Calculated properties

Within DFT-LDA, ZnCs2CdF6 [P4/mmm, no. 123] (at 3 GPa) is found to have a computed direct gap E_g,dir of 4.751 eV.

Within DFT (r2SCAN), LaTiAgN [Cmcm] is found to have a volume per atom of 18.3 Å^3/atom.

Within DFT (r2SCAN), Rb3TaSeTe3 [Cmc21, no. 36] (ordered Cm structure with 40% unlike-atom pairs) is found to have a formation energy per atom of -1.07 eV atom⁻¹.

Within r2SCAN+D3(BJ), NbMo3Se6Te2 [P3m1, no. 156] is found to have a volume per atom of 22.0 Å^3/atom.

Within DFT (PBEsol), Zr4C2PSe [P-6m2, no. 187] (remark: without LO-TO splitting) is found to have a highest Γ-point phonon frequency of 536 1/cm.

Within DFT (r2SCAN), Pb7STe6 [R-3m] is found to have a formation energy per atom of -0.52 eV atom⁻¹.

Within hybrid DFT (HSE06), Al3PO7 [R3m, no. 160] is found to have a volume per atom of 10.1 Å^3/atom.

Within DFT (r2SCAN), CuWO3F2 [P21/m, no. 11] (at 16 GPa) is found to have a volume per atom of 11.1 Å^3/atom.

Within r2SCAN+rVV10, TaMo3Se8 [Imm2, no. 44] is found to have a computed energy gap of 0.00 eV.

Within hybrid DFT (HSE06), BiAsO4 [I41/amd] is found to have a strong-absorption edge at α = 10 × 10⁴ cm⁻¹ of 4.979 eV, a reflectivity at 589 nm of 11.29 %, a refractive index at 589 nm of 2.012, a k (589 nm) of 0.000, a refractive index at 193 nm of 2.488 and a k (193 nm) of 0.827. In the lab, BiAsO4 (tetrarooseveltite, scheelite type, I41/a) shows a refractive index of 2.2 (at 589 nm, mean index).

Within DFT (r2SCAN), Zr2Hf2S7Se [Cm] is found to have a m_h* (harmonic average over directions) of 0.542 m0.

Within SevenNet-0 (machine-learned potential), elpasolite Cs2NaYbF6 is found to have a lowest zone-centre optic mode frequency (negative when imaginary) of 18.44 1/cm.

In3Al2N5 [C2/m, no. 12] was studied in SCAN+rVV10, where its computed energy gap equals 1.62 eV. When Al0.40In0.60N (alloy, P63mc) is measured, the optical gap is 2.3 eV (film, 298 K, apparent gap, high residual carrier concentration, optical transmittance).

Ti6In2O [P-3m1, no. 164] (P-3m1 starting geometry) was studied in DFT (r2SCAN), where its density of states within about 0.2 eV of the Fermi energy equals 0.918 states/eV per atom.

Within rev-vdW-DF2, HfZrTiSnS8 [P2/m, no. 10] is found to have a reflectivity at 589 nm of 42.19 %, a refractive index at 589 nm of 3.345, a k (589 nm) of 2.065, a refractive index at 193 nm of 1.969 and a k (193 nm) of 2.272.

YCoZn4 [F-43m, no. 216] (at 2.5 GPa) was studied in rSCAN (remark: doubtful: the gap is so narrow that the bands may be inverted), where its m_h* (harmonic average over directions) equals 0.200 m0.